Simulation summary

Calculations on a complex of an interstitial H atom and Li replacing Ga in gallium nitride (GaN) (charge -1, atom: N with 1 H at 1.01 Å and 3 Ga at 1.95 Å, 1.0 Å from the defect) with PBEsol ΔSCF on r2SCAN geometries (remark: such values missed their lab check) yield a N 1s binding energy shift with respect to the pristine bulk of 0.39 eV.